compound & symmetry & system & method & result & measured \\
\hline
cadmium zinc selenide (Cd$_2$ZnSe$_3$) & P3m1 & - & DFT-PBE & a 4.259 Å; c lattice constant 10.50 Å; mass density 5.305 g cm⁻³; average nearest-neighbour interatomic distance 2.577 Å & - \\
Mg2Hg3Zn3S8 & P3m1 & -2% biaxial strain in the (0001) plane & DFT-PBE & a 3.952 Å; c lattice constant 26.95 Å; mass density 5.024 g cm⁻³; average nearest-neighbour interatomic distance 2.424 Å; minimum first-shell distance around Zn 2.344 Å; maximum distance from Zn to its first-shell neighbors 2.408 Å & - \\
scandium indium aluminum nitride (Sc$_3$InAlN$_5$) & R3m & (0001)-plane biaxial strain: +3.6% & DFT (LDA) & a 3.232 Å; c lattice constant 37.04 Å; mass density 5.153 g cm⁻³; average nearest-neighbour interatomic distance 2.220 Å; minimum first-shell distance around N 2.169 Å; maximum distance from N to its first-shell neighbors 2.302 Å & - \\
In4AlP2As3 & R3m & - & DFT-PBE & a 4.240 Å; c lattice constant 52.13 Å; mass density 4.745 g cm⁻³; average nearest-neighbour interatomic distance 2.572 Å & - \\
Sb$_2$Pb$_2$O$_7$ & Fd$\bar{3}$m & - & DFT-PBE & a 10.86 Å; mass density 7.990 g cm⁻³; average nearest-neighbour interatomic distance 2.134 Å; minimum first-shell distance around Pb 2.351 Å; maximum distance from Pb to its first-shell neighbors 2.351 Å & a = 10.4 Å (cubic E8_1) \\
Cr & Im$\bar{3}$m & - & DFT-PBEsol & a 2.817 Å; mass density 7.724 g cm⁻³; average nearest-neighbour interatomic distance 2.440 Å & a = 2.885 Å (bcc), density 7.19 g/cm³ (bcc, 293 K) \\
PtCu2Al3 & Fmm2 & at 3 GPa & DFT-r2SCAN & a 4.617 Å; b-axis length 8.316 Å; c lattice constant 8.600 Å; mass density 8.110 g cm⁻³; average nearest-neighbour interatomic distance 2.427 Å; minimum first-shell distance around Al 2.428 Å & - \\
AlCu & Pmmn & +1.2% biaxial strain in the (010) plane & DFT-PBE & a 2.911 Å; b-axis length 3.638 Å; c lattice constant 5.236 Å; mass density 5.423 g cm⁻³; average nearest-neighbour interatomic distance 2.559 Å; minimum first-shell distance around Al 2.559 Å & unstrained AlCu (η, C2/m): density 5.31 g/cm³ \\
ScTaAs2I2 & Pm & under 1 GPa & PBE+D3(BJ) & a 6.141 Å; b-axis length 3.772 Å; c lattice constant 6.746 Å; mass density 6.690 g cm⁻³; average nearest-neighbour interatomic distance 2.650 Å; average nearest-neighbor distance at the 3-coordinate Sc site 2.681 Å & - \\
niobium vanadium cobalt boride (NbV$_2$Co$_4$B$_7$) & Cmcm & - & DFT-PBE & a 3.092 Å; b-axis length 18.09 Å; c lattice constant 8.801 Å & - \\
SnGeSi$_2$O$_8$ & C2 & - & DFT-PBEsol & a 7.105 Å; b-axis length 7.095 Å; c lattice constant 7.241 Å; mass density 3.417 g cm⁻³; average nearest-neighbour interatomic distance 1.677 Å; lattice angle β of the conventional cell 90.09 degrees & - \\
zinc oxide (ZnO) & P4$_2$/mnm & P = 4.5 GPa & DFT-PBEsol & a 5.439 Å; c lattice constant 3.247 Å; mass density 5.628 g cm⁻³; average nearest-neighbour interatomic distance 1.921 Å; minimum first-shell distance around Zn 1.921 Å; maximum distance from Zn to its first-shell neighbors 1.994 Å & ZnO (phase not stated) at ambient pressure: density 5.68 g/cm³ (single crystal, hexagonal, class 6mm) \\